First-principles data

reaction Mo(CH3C(CH2)(CH3)N)((CH3)3CN)Cl2* → Mo((CH3)3CN)Cl2* + CH3C(CH2)(CH3)N* on Mo(110)
functional: optB88-vdW//rev-vdW-DF2
remark: this method puts whole depositions too far uphill; a bond is so stretched that an adsorbate may be little more than its pieces
reaction energy (each species adsorbed separately): -0.04 eV

scission of surface-bound CF$_{3}$C(O)CC(CF$_{3}$)O into surface-bound CC(CF$_{3}$)O and CF$_{3}$CO on Ir(111)
functional: r²SCAN+rVV10//rev-vdW-DF2
remark: not checked against measurements
reaction energy (each species adsorbed separately): -0.28 eV